Sc3Hf4Ir4Pt3Sb7 in #160 by DFT (r2SCAN) => density 11.48 g/cm³, energy above competing phases 12 meV/atom, cohesive energy 5.95 eV/atom
Li5Au3Ti4O12 in #12 by hybrid DFT (HSE06) => calculated least direct gap 1.94 eV, density 6.65 g/cm³
Li2La2Pr4Ga in I4/mmm by DFT (r2SCAN) (remark: 4f moments left out; the magnetic order is undecided) => largest atomic moment 0.24 μB, magnetisation 0.10 T, size of the spin polarisation at Fermi level 14 %, lead of parallel spins over the best other order 2 meV per magnetic atom
ScNb3O6 in #182 by HSE06, of the electrons alone, at long wavelengths => birefringence 1.170, refractive index 2.957
CaV4O11(100) surface in #12 by DFT (r2SCAN) => ionization energy 8.73 eV
Mg6NbO8 in Cmmm by evGW0 from r2SCAN => least direct gap by evGW0 3.11 eV
LaGe in #63 by DFT (r2SCAN) => shear modulus 41 GPa, Young's modulus 102 GPa
CuSbTe2 in #12 by r2SCAN+rVV10 => net moment 0.00 μB/atom
Rb2CdZn2GeTe6 in #19 by DFT (r2SCAN) => density 5.00 g/cm³, energy above competing phases 75 meV/atom, cohesive energy 2.53 eV/atom
Tb5O4F7 in Aem2, (010) surface, another cut by DFT (r2SCAN) (remark: may be polar) => surface energy 3.27 J/m2
ZnSiF6 in #148, temperature: 300, mass of: Zn, mass: 24.3 by Boltzmann equation in r2SCAN, with Zn's mass set to 24.3 => mean lattice thermal conductivity at 300 K by the Boltzmann equation in r2SCAN, with one element's mass changed 6.78 W/(m K), lattice thermal conductivity in its best direction at 300 K by the Boltzmann equation in r2SCAN, with one element's mass changed 7.94 W/(m K), lattice thermal conductivity in its worst direction at 300 K by the Boltzmann equation in r2SCAN, with one element's mass changed 6.20 W/(m K), ratio of the best direction's lattice thermal conductivity to the worst's at 300 K by the Boltzmann equation in r2SCAN, with one element's mass changed 1.28, mean lattice thermal conductivity with one isotope of each element at 300 K by the Boltzmann equation in r2SCAN, with one element's mass changed 6.80 W/(m K), mean width of the phonons, as a share of their frequency, at 300 K by the Boltzmann equation in r2SCAN, with one element's mass changed 2.08 %
Rb2As3 in #69 by r2SCAN+rVV10 => density 3.81 g/cm³, energy above competing phases -25 meV/atom, cohesive energy 2.70 eV/atom
InGe3Te in #166, carriers: both by HSE06 with spin-orbit coupling where it matters, over all directions => mean electron mass 0.10 m_e
Ti3Mo4C7 in #146 by DFT (r2SCAN) => density 7.12 g/cm³, energy above competing phases 149 meV/atom, cohesive energy 6.84 eV/atom, states at Fermi level 0.43 per eV per atom
Sn2GeS6 in P-31m by HSE06+D3 => net moment 0.00 μB/atom
Ag3Zn5Al3 in P3m1 by DFT (r2SCAN) => density 7.11 g/cm³, energy above competing phases 22 meV/atom, states at Fermi level 0.27 per eV per atom
SiB6As(001) surface in #2 by r2SCAN+rVV10 => surface energy 1.73 J/m2
SnSe in #166 by rev-vdW-DF2 => net moment 0.00 μB/atom
BiGeC2NH8S4 in P21 by r2SCAN+rVV10 => density 3.25 g/cm³, energy above competing phases 24 meV/atom, cohesive energy 3.72 eV/atom
ordered Sn0.5Ge0.5S in #26 by r2SCANh => calculated band gap 1.63 eV
WSb6O12 in #148 by DFT (r2SCAN) => shear modulus 13 GPa, Young's modulus 32 GPa
MgAl2SnS5 in #164 by r2SCAN+rVV10 with independent particles and HSE06's gap => spread of the onset of absorption between polarisations 0.16 eV, electronic permittivity by independent particles 6.35, limiting solar efficiency of a film 500 nm thick 11.1 %, absorption coefficient at 589 nm 9.59 per μm
LaZn3Si in #107 by DFT (r2SCAN) => density 6.44 g/cm³, cohesive energy 3.11 eV/atom, states at Fermi level 0.267 per eV per atom
CsPbF3 in #38 by hybrid DFT (HSE06) => calculated least direct gap 4.37 eV
Sc2TiO5 in #63 by DFT (r2SCAN) => volume 12.5 Å³/atom
Y8CoAl7W8O48 in #1 by r2SCAN+rVV10 => volume 10.9 Å³/atom
MoTe2 in #194, temperature: 600, bands: hse06, doping: 19 by r2SCAN's bands fitted to HSE06's (with spin-orbit coupling) => band gap of the bands used, in HSE06 with spin-orbit coupling, negative for an overlap 0.86 eV
Ga3AlTeSe3 in #156 by TASK => calculated excess of the least direct gap over the band gap in TASK 0.35 eV
LaAuAl4Ge2 in #166 by DFT (r2SCAN) => bulk modulus 88 GPa
ZnBe2O3 in #119, temperature: 300 by DFT (r2SCAN) => lattice thermal conductivity along c at 300 K by the Boltzmann equation in r2SCAN 27.35 W/(m K)
matlockite-type BaHCl by the Bethe-Salpeter equation (on r2SCAN's bands) => binding energy of the lowest singlet exciton by the Bethe-Salpeter equation 0.517 eV, height of the first bright exciton above the lowest singlet 433 meV, separation of the lowest singlet from the first that isn't dark 433 meV, height of the lowest singlet exciton above the lowest triplet 141.5 meV
Ru2TiSn in #139 by r2SCAN+rVV10 => lattice thermal conductivity along a at 300 K by the Boltzmann equation in r2SCAN 18.19 W/(m K), lattice thermal conductivity along b at 300 K by the Boltzmann equation in r2SCAN 18.19 W/(m K), lattice thermal conductivity along c at 300 K by the Boltzmann equation in r2SCAN 16.61 W/(m K), free path beyond which half of the heat is carried at 300 K by the Boltzmann equation in r2SCAN 34.6 nm, mean lattice thermal conductivity with one isotope of each element at 300 K by the Boltzmann equation in r2SCAN 20.84 W/(m K), share of the heat-carrying phonons' scattering that is by four-phonon collisions at 300 K by the Boltzmann equation in r2SCAN 3.9 %